Relaxed structures from a DFT study of Cu substituting for Ni at the coincidence interface of NiAl(110) with N-terminated wurtzite AlN(000-1)

They can include metastable forms and reference structures, such as a clean host or a free molecule. Learned potentials proposed many of the starting structures, and made any amorphous part.

A periodic cell (Al98CuN44Ni53), relaxed in r2SCAN with the first 38 atoms held:
196
Lattice="0 8.0993 0 -11.4542 0 0 0.2327 -0.3445 24.4566" pbc="T T T"
N -10.831 3.317 20.547
N -6.683 7.758 20.545
N -9.78 0.406 20.621
N -1.451 1.138 20.65
N -4.585 1.871 20.622
N -7.696 2.583 20.568
N -2.509 4.079 20.589
N -5.62 4.825 20.615
N -8.712 5.543 20.612
N -0.382 6.274 20.596
N -3.549 7.023 20.559
Al -2.155 5.847 21.09
Al -3.206 0.655 21.216
Al -6.334 1.389 21.159
Al -9.443 2.183 21.192
Al -1.115 2.923 21.241
Al -10.458 5.036 21.162
Al -5.301 6.611 21.161
Al -0.059 -0.08 21.291
Al -4.247 3.633 21.283
Al -7.349 4.309 21.256
Al -8.4 7.311 21.261
Ni -6.362 7.704 23.45
Ni -9.267 3.592 23.529
Ni -3.523 7.71 23.565
Al -10.706 1.596 23.739
Al -7.821 1.606 23.709
Al -4.938 1.633 23.685
Al -2.098 1.623 23.724
Ni -6.432 3.643 23.675
Ni -0.684 3.629 23.657
Ni -3.584 3.658 23.727
Al -7.819 5.661 23.746
Ni -9.199 7.661 23.707
Ni -0.631 7.693 23.741
Al -10.674 5.668 23.791
Al -4.978 5.652 23.759
Al -2.094 5.662 23.805
Al -10.909 3.975 1.224
Al -8.069 3.976 1.227
Al -8.017 8.032 1.223
Al -5.204 8.045 1.182
Al -2.357 8.039 1.233
Ni -9.472 1.932 1.267
Ni -6.614 1.98 1.267
Ni -3.777 1.981 1.297
Ni -0.911 1.951 1.295
Al -5.205 3.989 1.268
Al -2.333 3.989 1.258
Ni -9.455 6.007 1.327
Ni -6.627 5.994 1.332
Ni -3.79 6.018 1.299
Ni -0.889 6.012 1.302
Al -10.903 8.029 1.267
Ni -6.6 8.039 3.249
Al -10.931 1.962 3.274
Al -8.046 1.96 3.274
Al -5.177 1.964 3.283
Al -2.339 1.964 3.295
Ni -9.491 3.984 3.254
Ni -6.614 3.992 3.309
Ni -3.752 3.99 3.325
Ni -0.908 3.98 3.277
Al -10.926 6.007 3.312
Al -8.051 6.013 3.327
Al -5.181 6.014 3.322
Al -2.33 6.011 3.312
Ni -9.48 8.036 3.29
Ni -3.766 8.039 3.256
Ni -0.917 8.036 3.274
Ni -9.514 1.953 5.242
Ni -6.577 1.965 5.25
Al -10.939 -0.059 5.296
Al -8.033 -0.071 5.285
Al -5.168 -0.066 5.31
Al -2.338 -0.06 5.321
Ni -3.741 1.974 5.328
Ni -0.929 1.964 5.299
Al -10.939 3.992 5.304
Al -8.071 3.991 5.286
Al -5.172 3.99 5.346
Ni -9.519 6.024 5.342
Ni -6.596 5.989 5.339
Ni -3.734 6.001 5.349
Al -2.313 3.994 5.375
Ni -0.909 6.029 5.354
Al -8.038 1.961 7.17
Ni -9.512 -0.066 7.282
Ni -6.585 -0.08 7.312
Ni -0.891 -0.045 7.331
Al -10.949 1.99 7.287
Al -5.187 1.981 7.338
Ni -9.488 3.978 7.281
Ni -6.666 4.012 7.321
Al -8.069 6.028 7.32
Ni -3.733 -0.04 7.367
Al -2.333 1.974 7.408
Ni -3.768 3.998 7.433
Ni -0.872 3.987 7.429
Al -10.91 5.974 7.406
Al -5.173 6.026 7.381
Al -2.311 6.013 7.418
Ni -9.431 1.948 9.082
Ni -6.763 2.091 9.205
Al -10.827 -0.046 9.349
Al -5.235 -0.015 9.349
Al -8.04 0.072 9.252
Al -2.231 -0.062 9.37
Ni -0.777 1.917 9.409
Ni -10.782 3.941 9.415
Al -8.242 4.018 9.391
Al -2.32 3.963 9.403
Al -5.329 4.057 9.354
Ni -9.437 6.131 9.422
Ni -6.72 6.112 9.381
Ni -3.884 2.002 9.499
Ni -3.743 6.033 9.507
Ni -0.79 5.964 9.481
Ni -3.692 -0.021 11.197
Al -10.309 2.2 11.194
Ni -0.652 -0.061 11.287
Al -5.811 1.852 11.275
Ni -0.898 3.644 11.253
Cu -3.994 3.844 11.337
Ni -6.831 4.364 11.271
Al -10.72 5.42 11.296
Al -5.246 6.204 11.348
Al -8.088 6.508 11.313
Al -2.205 5.989 11.402
Al -2.339 1.847 11.469
N -9.545 2.158 12.975
N -8.362 7.253 13.044
N -3.166 0.76 13.117
N -6.274 1.449 13.071
N -0.101 -0.047 13.192
N -1.196 2.9 13.16
N -7.37 4.374 13.179
N -10.503 5.168 13.175
N -5.281 6.57 13.212
N -4.23 3.658 13.3
N -2.171 5.873 13.283
Al -9.793 0.376 13.605
Al -7.748 2.613 13.581
Al -10.877 3.377 13.687
Al -3.537 7.086 13.745
Al -6.646 7.789 13.677
Al -1.406 1.125 13.808
Al -4.555 1.907 13.782
Al -2.509 4.114 13.797
Al -5.636 4.799 13.78
Al -8.737 5.529 13.77
Al -0.426 6.337 13.795
N -9.772 0.384 15.545
N -7.719 2.588 15.538
N -10.828 3.339 15.595
N -8.744 5.545 15.641
N -6.672 7.77 15.585
N -1.452 1.135 15.673
N -4.578 1.861 15.659
N -2.487 4.084 15.691
N -5.628 4.812 15.669
N -0.406 6.288 15.681
N -3.542 7.049 15.651
Al -0.051 -0.049 16.22
Al -6.342 1.423 16.185
Al -9.445 2.135 16.161
Al -1.113 2.897 16.234
Al -4.244 3.631 16.23
Al -7.372 4.338 16.195
Al -10.485 5.091 16.222
Al -2.161 5.85 16.235
Al -5.297 6.579 16.2
Al -8.411 7.313 16.19
Al -3.2 0.693 16.255
N -0.069 -0.023 18.121
N -3.201 0.72 18.142
N -6.332 1.444 18.087
N -9.45 2.163 18.069
N -1.121 2.91 18.12
N -4.254 3.651 18.124
N -7.373 4.373 18.099
N -10.48 5.113 18.116
N -2.161 5.868 18.135
N -5.3 6.599 18.099
N -8.423 7.33 18.089
Al -9.784 0.42 18.713
Al -1.448 1.16 18.735
Al -4.59 1.901 18.709
Al -7.712 2.62 18.671
Al -10.826 3.349 18.668
Al -2.507 4.095 18.693
Al -5.631 4.837 18.701
Al -8.731 5.571 18.699
Al -0.398 6.313 18.69
Al -3.554 7.055 18.671
Al -6.681 7.784 18.658

A periodic cell (Al98CuN44Ni53), relaxed in r2SCAN with the first 38 atoms held:
196
Lattice="0 8.0993 0 -11.4542 0 0 0.2327 -0.3445 24.4566" pbc="T T T"
N -10.831 3.317 20.547
N -6.683 7.758 20.545
N -9.78 0.406 20.621
N -1.451 1.138 20.65
N -4.585 1.871 20.622
N -7.696 2.583 20.568
N -2.509 4.079 20.589
N -5.62 4.825 20.615
N -8.712 5.543 20.612
N -0.382 6.274 20.596
N -3.549 7.023 20.559
Al -2.155 5.847 21.09
Al -3.206 0.655 21.216
Al -6.334 1.389 21.159
Al -9.443 2.183 21.192
Al -1.115 2.923 21.241
Al -10.458 5.036 21.162
Al -5.301 6.611 21.161
Al -0.059 -0.08 21.291
Al -4.247 3.633 21.283
Al -7.349 4.309 21.256
Al -8.4 7.311 21.261
Ni -6.362 7.704 23.45
Ni -9.267 3.592 23.529
Ni -3.523 7.71 23.565
Al -10.706 1.596 23.739
Al -7.821 1.606 23.709
Al -4.938 1.633 23.685
Al -2.098 1.623 23.724
Ni -6.432 3.643 23.675
Ni -0.684 3.629 23.657
Ni -3.584 3.658 23.727
Al -7.819 5.661 23.746
Ni -9.199 7.661 23.707
Ni -0.631 7.693 23.741
Al -10.674 5.668 23.791
Al -4.978 5.652 23.759
Al -2.094 5.662 23.805
Al -10.91 3.973 1.224
Al -8.072 3.973 1.227
Al -8.018 8.029 1.223
Al -5.205 8.042 1.183
Al -2.36 8.037 1.234
Ni -9.474 1.929 1.267
Ni -0.914 1.949 1.296
Ni -6.616 1.977 1.268
Ni -3.779 1.98 1.298
Al -5.207 3.986 1.268
Al -2.334 3.986 1.257
Ni -9.457 6.005 1.326
Ni -6.629 5.991 1.333
Ni -3.792 6.014 1.299
Ni -0.891 6.009 1.302
Al -10.906 8.026 1.267
Al -10.936 1.956 3.275
Al -8.051 1.954 3.274
Al -5.18 1.956 3.283
Al -2.343 1.957 3.296
Ni -9.495 3.978 3.257
Ni -6.619 3.986 3.308
Ni -3.756 3.983 3.321
Ni -0.912 3.974 3.279
Al -10.931 6 3.312
Al -8.055 6.005 3.327
Al -5.184 6.009 3.322
Al -2.334 6.005 3.313
Ni -9.484 8.03 3.287
Ni -6.604 8.032 3.25
Ni -3.769 8.033 3.263
Ni -0.923 8.03 3.275
Ni -9.521 1.946 5.244
Ni -6.583 1.952 5.248
Al -10.942 -0.069 5.288
Al -2.35 -0.071 5.332
Ni -3.747 1.967 5.329
Ni -0.934 1.952 5.301
Al -10.949 3.983 5.309
Al -8.072 3.982 5.29
Al -5.183 3.979 5.338
Ni -9.527 6.009 5.342
Ni -6.601 5.981 5.339
Ni -3.74 5.991 5.35
Al -8.044 8.019 5.28
Al -5.169 8.023 5.318
Al -2.315 3.984 5.368
Ni -0.915 6.02 5.355
Al -8.044 1.954 7.171
Ni -9.524 -0.079 7.277
Ni -6.611 -0.096 7.295
Ni -0.879 -0.059 7.317
Al -10.961 1.984 7.292
Al -5.198 1.962 7.338
Ni -9.493 3.963 7.279
Ni -6.654 4.003 7.334
Al -8.077 6.01 7.319
Ni -3.744 -0.054 7.417
Al -2.339 1.954 7.41
Ni -3.776 3.975 7.388
Ni -0.901 3.975 7.444
Al -10.918 5.955 7.409
Al -5.177 6.014 7.385
Al -2.322 6.001 7.42
Ni -9.441 1.934 9.08
Al -8.063 0.054 9.242
Ni -6.77 2.07 9.209
Al -5.304 -0.025 9.348
Al -10.835 -0.059 9.355
Al -2.197 -0.078 9.359
Ni -0.789 1.907 9.425
Ni -10.788 3.933 9.411
Al -2.371 3.932 9.41
Al -8.247 4 9.387
Al -5.303 4.035 9.366
Ni -9.442 6.119 9.422
Ni -6.724 6.093 9.383
Ni -3.892 1.93 9.503
Ni -0.807 5.942 9.482
Ni -3.741 6.052 9.52
Cu -3.721 -0.037 11.213
Al -10.297 2.209 11.194
Ni -0.894 3.643 11.248
Ni -0.665 -0.084 11.289
Al -5.79 2.011 11.295
Ni -3.979 3.841 11.309
Ni -6.855 4.339 11.271
Al -10.724 5.421 11.297
Al -8.085 6.502 11.309
Al -2.208 5.839 11.408
Al -5.233 6.069 11.35
Al -2.398 1.921 11.511
N -9.538 2.162 12.974
N -8.352 7.257 13.037
N -3.156 0.765 13.125
N -6.257 1.46 13.063
N -0.092 -0.044 13.187
N -1.186 2.903 13.166
N -7.366 4.381 13.19
N -10.497 5.172 13.176
N -5.259 6.579 13.189
N -4.222 3.663 13.284
N -2.169 5.889 13.289
Al -9.784 0.379 13.601
Al -7.74 2.616 13.581
Al -10.869 3.382 13.688
Al -6.631 7.797 13.657
Al -1.391 1.129 13.807
Al -4.549 1.919 13.786
Al -2.508 4.121 13.79
Al -5.625 4.802 13.775
Al -8.732 5.535 13.771
Al -0.419 6.344 13.794
Al -3.528 7.089 13.771
N -9.765 0.387 15.542
N -7.713 2.59 15.538
N -10.821 3.343 15.596
N -8.739 5.549 15.642
N -6.663 7.773 15.574
N -1.445 1.137 15.673
N -4.571 1.867 15.661
N -2.483 4.088 15.688
N -5.62 4.817 15.665
N -0.4 6.291 15.681
N -3.537 7.054 15.662
Al -0.044 -0.047 16.22
Al -6.336 1.424 16.182
Al -9.439 2.138 16.16
Al -1.108 2.901 16.231
Al -4.239 3.637 16.232
Al -7.366 4.341 16.192
Al -10.479 5.095 16.222
Al -2.153 5.851 16.238
Al -5.295 6.583 16.203
Al -8.403 7.317 16.186
Al -3.193 0.7 16.258
N -0.065 -0.021 18.121
N -3.197 0.723 18.143
N -6.329 1.445 18.085
N -9.446 2.164 18.069
N -1.118 2.912 18.118
N -4.252 3.654 18.125
N -7.369 4.374 18.097
N -10.477 5.115 18.116
N -2.157 5.869 18.136
N -5.298 6.601 18.1
N -8.418 7.332 18.087
Al -9.78 0.421 18.714
Al -1.445 1.162 18.736
Al -4.588 1.903 18.71
Al -7.709 2.622 18.671
Al -10.823 3.351 18.668
Al -2.504 4.096 18.694
Al -5.629 4.838 18.703
Al -8.727 5.573 18.699
Al -0.394 6.315 18.691
Al -3.551 7.056 18.671
Al -6.678 7.787 18.659

A slab (Al98CuN44Ni53, net moment 5.8 μB), relaxed in r2SCAN with the first 38 atoms held:
196
Lattice="0 8.0993 0 -11.4542 0 0 0 0 35.66" pbc="T T F"
N -9.78 0.406 13.835
N -4.585 1.871 13.835
N -7.696 2.583 13.781
N -10.831 3.317 13.76
N -2.509 4.079 13.802
N -5.62 4.825 13.829
N -8.712 5.543 13.826
N -0.382 6.274 13.809
N -3.549 7.023 13.772
N -6.683 7.758 13.758
N -1.451 1.138 13.863
Al -2.155 5.847 14.304
Al -3.206 0.655 14.429
Al -6.334 1.389 14.372
Al -9.443 2.183 14.405
Al -10.458 5.036 14.375
Al -5.301 6.611 14.374
Al -1.115 2.923 14.454
Al -4.247 3.633 14.496
Al -7.349 4.309 14.469
Al -8.4 7.311 14.474
Al -0.059 8.02 14.504
Ni -9.267 3.592 16.743
Ni -6.362 7.704 16.664
Ni -3.523 7.71 16.779
Al -7.821 1.606 16.923
Al -4.938 1.633 16.898
Al -2.098 1.623 16.938
Ni -6.432 3.643 16.889
Ni -0.684 3.629 16.87
Ni -3.584 3.658 16.941
Ni -9.199 7.661 16.92
Al -10.706 1.596 16.952
Al -10.674 5.668 17.004
Al -7.819 5.661 16.959
Al -4.978 5.652 16.973
Al -2.094 5.662 17.019
Ni -0.631 7.693 16.954
Cu -1.734 7.497 5.288
N -3.133 0.67 6.409
N -0.181 8.048 6.434
N -9.47 2.174 6.518
N -4.217 3.666 6.531
N -2.132 5.97 6.461
N -6.297 1.449 6.603
N -1.117 2.96 6.65
N -7.368 4.385 6.62
N -10.489 5.143 6.589
N -5.286 6.598 6.586
N -8.422 7.355 6.606
Al -9.878 0.448 6.857
Al -4.472 1.887 6.857
Al -7.763 2.59 6.947
Al -10.763 3.389 6.935
Al -2.512 4.202 6.88
Al -5.567 4.842 6.929
Al -1.475 1.172 7.042
Al -8.788 5.566 6.979
Al -0.369 6.283 7.048
Al -3.582 7.071 7.004
Al -6.624 7.747 6.97
N -9.81 0.37 8.846
N -4.561 1.853 8.848
N -1.452 1.152 8.939
N -7.686 2.604 8.888
N -10.834 3.34 8.914
N -2.477 4.11 8.862
N -5.627 4.8 8.891
N -8.714 5.552 8.911
N -3.53 7.031 8.942
N -6.683 7.779 8.905
N -0.411 6.298 8.962
Al -3.2 0.693 9.441
Al -6.302 1.433 9.411
Al -9.454 2.137 9.361
Al -1.121 2.917 9.437
Al -4.233 3.625 9.361
Al -7.352 4.361 9.435
Al -10.479 5.102 9.41
Al -2.155 5.851 9.447
Al -5.292 6.569 9.384
Al -8.427 7.323 9.424
Al -0.08 8.058 9.454
N -6.314 1.446 11.336
N -9.446 2.163 11.312
N -4.245 3.651 11.319
N -5.299 6.592 11.328
N -8.426 7.337 11.344
N -3.204 0.723 11.367
N -1.133 2.922 11.354
N -7.364 4.382 11.354
N -10.473 5.122 11.352
N -2.159 5.862 11.376
N -0.081 8.084 11.376
Al -10.826 3.354 11.844
Al -3.554 7.054 11.847
Al -6.673 7.781 11.841
Al -9.789 0.425 11.907
Al -1.457 1.168 11.92
Al -4.58 1.906 11.894
Al -7.707 2.619 11.856
Al -2.512 4.096 11.885
Al -5.618 4.833 11.884
Al -8.73 5.574 11.893
Al -0.396 6.311 11.875
Ni -9.24 1.586 18.946
Ni -6.387 1.628 18.949
Al -10.669 3.629 18.888
Al -7.839 3.629 18.89
Al -4.981 3.641 18.929
Al -2.099 3.642 18.921
Al -10.671 7.685 18.944
Al -7.79 7.687 18.896
Al -4.974 7.698 18.858
Al -2.121 7.695 18.915
Ni -3.549 1.632 18.976
Ni -0.672 1.609 18.973
Ni -9.224 5.664 18.997
Ni -6.402 5.651 19.003
Ni -3.56 5.672 18.974
Ni -0.651 5.665 18.977
Ni -9.247 3.637 20.921
Ni -0.66 3.64 20.919
Ni -6.384 7.689 20.936
Ni -3.543 7.691 20.945
Al -10.683 1.613 20.96
Al -7.819 1.611 20.96
Al -4.966 1.613 20.967
Al -2.103 1.614 20.97
Ni -6.399 3.639 20.966
Ni -3.539 3.643 20.96
Al -10.682 5.665 20.987
Al -7.824 5.665 21
Al -4.963 5.669 20.99
Al -2.098 5.669 20.979
Ni -9.243 7.693 20.982
Ni -0.671 7.693 20.976
Ni -9.257 1.594 22.966
Ni -6.385 1.614 22.973
Ni -3.536 1.614 22.983
Ni -0.663 1.612 22.977
Al -10.678 3.638 22.96
Al -7.833 3.633 22.972
Al -4.97 3.639 22.989
Al -2.089 3.642 22.961
Ni -9.266 5.674 23.026
Ni -6.393 5.652 23.009
Ni -3.525 5.66 23.002
Ni -0.658 5.667 23.015
Al -10.693 7.686 23.011
Al -7.812 7.686 23.001
Al -4.962 7.686 23.002
Al -2.1 7.686 23.008
Al -10.683 1.646 25.004
Al -7.816 1.604 24.983
Al -4.981 1.62 25.01
Al -2.096 1.604 24.98
Ni -9.222 3.616 24.967
Ni -3.521 3.646 24.976
Ni -0.676 3.631 24.959
Ni -6.436 3.65 25.026
Al -7.835 5.67 25.023
Al -4.974 5.676 25.014
Al -2.082 5.687 25.027
Ni -9.268 7.685 25.034
Al -10.675 5.623 25.074
Ni -6.4 7.693 25.056
Ni -3.535 7.697 25.065
Ni -0.635 7.687 25.075
Ni -9.266 1.556 26.938
Ni -10.632 3.697 26.92
Ni -3.511 1.591 26.962
Ni -6.438 1.68 27.02
Ni -0.656 1.668 26.972
Al -4.927 3.663 26.956
Al -2.093 3.674 26.951
Ni -6.451 5.667 27.028
Ni -3.55 5.736 26.998
Al -7.978 3.58 27.133
Ni -0.617 5.689 27.092
Ni -9.203 5.784 27.055
Al -10.672 7.717 27.141
Al -5.048 7.719 27.108
Al -2.013 7.71 27.113
Al -7.824 7.75 27.118
Al -10.575 2.2 28.762
Ni -6.202 3.709 28.857
Ni -3.521 3.676 28.9
Ni -0.898 3.68 28.927
Al -10.497 5.104 28.94
Ni -3.535 7.73 28.904
Al -4.936 1.649 29.026
Al -2.143 1.63 29.081
Al -7.841 5.437 29.064
Al -4.933 5.711 29.104
Al -2.14 5.729 29.102

A slab (Al98CuN44Ni53, net moment 6.8 μB), relaxed in r2SCAN with the first 38 atoms held:
196
Lattice="0 8.0993 0 -11.4542 0 0 0 0 35.66" pbc="T T F"
N -9.78 0.406 13.835
N -4.585 1.871 13.835
N -7.696 2.583 13.781
N -10.831 3.317 13.76
N -2.509 4.079 13.802
N -5.62 4.825 13.829
N -8.712 5.543 13.826
N -0.382 6.274 13.809
N -3.549 7.023 13.772
N -6.683 7.758 13.758
N -1.451 1.138 13.863
Al -2.155 5.847 14.304
Al -3.206 0.655 14.429
Al -6.334 1.389 14.372
Al -9.443 2.183 14.405
Al -10.458 5.036 14.375
Al -5.301 6.611 14.374
Al -1.115 2.923 14.454
Al -4.247 3.633 14.496
Al -7.349 4.309 14.469
Al -8.4 7.311 14.474
Al -0.059 8.02 14.504
Ni -9.267 3.592 16.743
Ni -6.362 7.704 16.664
Ni -3.523 7.71 16.779
Al -7.821 1.606 16.923
Al -4.938 1.633 16.898
Al -2.098 1.623 16.938
Ni -6.432 3.643 16.889
Ni -0.684 3.629 16.87
Ni -3.584 3.658 16.941
Ni -9.199 7.661 16.92
Al -10.706 1.596 16.952
Al -10.674 5.668 17.004
Al -7.819 5.661 16.959
Al -4.978 5.652 16.973
Al -2.094 5.662 17.019
Ni -0.631 7.693 16.954
N -6.326 1.444 6.546
N -4.243 3.665 6.541
N -10.492 5.133 6.515
N -0.078 8.073 6.5
N -3.202 0.723 6.624
N -9.449 2.194 6.63
N -1.124 2.918 6.631
N -7.367 4.394 6.619
N -2.156 5.873 6.64
N -5.283 6.605 6.552
N -8.406 7.347 6.626
Al -9.85 0.407 6.949
Al -1.402 1.105 6.947
Al -4.622 1.937 6.921
Al -5.57 4.859 6.919
Al -0.35 6.331 6.904
Al -6.605 7.797 6.928
Al -7.655 2.588 6.962
Al -10.818 3.434 6.965
Al -2.547 4.087 6.974
Al -8.801 5.558 6.952
Al -3.589 7.039 6.977
N -9.772 0.4 8.893
N -1.465 1.147 8.892
N -4.56 1.859 8.895
N -7.714 2.622 8.901
N -10.828 3.327 8.91
N -2.482 4.088 8.911
N -5.63 4.804 8.892
N -8.729 5.556 8.896
N -0.418 6.29 8.902
N -3.518 7.028 8.92
N -6.675 7.759 8.903
Al -3.197 0.696 9.441
Al -6.317 1.422 9.38
Al -9.447 2.153 9.433
Al -1.122 2.893 9.439
Al -4.247 3.627 9.395
Al -7.361 4.376 9.434
Al -10.489 5.109 9.389
Al -2.142 5.844 9.442
Al -5.292 6.57 9.38
Al -8.406 7.314 9.431
Al -0.08 8.052 9.394
N -6.322 1.446 11.326
N -9.449 2.172 11.346
N -4.25 3.654 11.337
N -10.48 5.123 11.338
N -5.29 6.594 11.326
N -8.425 7.333 11.349
N -0.082 8.081 11.344
N -3.198 0.718 11.366
N -1.13 2.911 11.353
N -7.366 4.388 11.355
N -2.156 5.861 11.37
Al -6.671 7.783 11.837
Al -9.792 0.419 11.903
Al -1.453 1.159 11.92
Al -4.584 1.901 11.886
Al -7.701 2.623 11.862
Al -10.831 3.36 11.855
Al -2.51 4.093 11.883
Al -5.62 4.839 11.889
Al -8.735 5.574 11.894
Al -0.396 6.315 11.871
Al -3.549 7.052 11.851
Ni -9.239 1.586 18.947
Ni -6.389 1.629 18.948
Al -10.669 3.628 18.892
Al -7.84 3.628 18.891
Al -4.981 3.64 18.931
Al -2.098 3.641 18.925
Al -10.669 7.684 18.941
Al -7.789 7.687 18.893
Al -4.976 7.698 18.854
Al -2.121 7.695 18.911
Ni -3.55 1.632 18.977
Ni -0.671 1.609 18.974
Ni -6.403 5.649 19.003
Ni -9.222 5.662 18.995
Ni -3.561 5.671 18.974
Ni -0.651 5.665 18.976
Ni -9.248 3.634 20.929
Ni -0.657 3.637 20.932
Ni -6.389 7.688 20.929
Ni -3.547 7.69 20.931
Al -10.679 1.612 20.962
Al -7.821 1.609 20.963
Al -4.97 1.613 20.967
Al -2.101 1.613 20.971
Ni -6.404 3.638 20.968
Ni -3.536 3.641 20.966
Al -10.679 5.66 20.985
Al -7.825 5.662 21
Al -4.965 5.666 20.988
Al -2.099 5.666 20.978
Ni -9.238 7.687 20.975
Ni -0.667 7.689 20.962
Ni -9.253 1.597 22.982
Ni -6.392 1.619 22.974
Ni -3.541 1.616 22.977
Ni -0.657 1.604 22.979
Al -10.678 3.636 22.977
Al -7.841 3.632 22.988
Al -4.97 3.637 22.992
Al -2.081 3.639 22.978
Ni -6.394 5.645 23.007
Ni -9.261 5.669 23.029
Ni -3.532 5.654 22.998
Ni -0.655 5.669 23.006
Al -10.682 7.684 22.991
Al -7.808 7.686 23.001
Al -4.972 7.685 22.99
Al -2.109 7.684 22.987
Al -10.676 1.635 25.009
Al -7.815 1.608 24.994
Al -4.983 1.619 25.014
Al -2.109 1.608 24.955
Ni -9.238 3.636 25.02
Ni -6.429 3.646 25.028
Ni -3.527 3.645 24.99
Ni -0.648 3.635 25.004
Al -7.82 5.67 25.019
Al -4.974 5.671 25.021
Al -2.093 5.676 25.001
Ni -9.257 7.684 25.035
Ni -3.567 7.691 25.033
Ni -0.629 7.688 25.019
Al -10.679 5.635 25.06
Ni -6.396 7.694 25.065
Ni -0.705 1.624 26.926
Ni -9.262 1.58 26.952
Ni -3.507 1.61 26.973
Ni -6.423 1.66 27.033
Al -4.936 3.658 26.974
Al -2.09 3.662 26.975
Ni -9.187 5.724 27.022
Ni -6.442 5.667 27.042
Ni -3.535 5.705 27.012
Ni -0.667 5.692 27.027
Al -2.086 7.7 26.981
Al -7.905 3.568 27.126
Cu -10.613 3.663 27.107
Al -10.638 7.696 27.117
Al -7.827 7.739 27.118
Al -5.032 7.71 27.133
Al -10.798 1.746 28.877
Ni -6.197 3.723 28.892
Ni -3.492 3.675 28.914
Ni -0.82 3.678 28.906
Ni -3.459 7.721 28.91
Ni -0.745 7.722 28.905
Al -4.908 1.653 29.028
Al -10.681 5.582 29.011
Al -7.906 5.411 29.056
Al -4.914 5.712 29.101
Al -2.114 1.64 29.157
Al -2.1 5.707 29.174
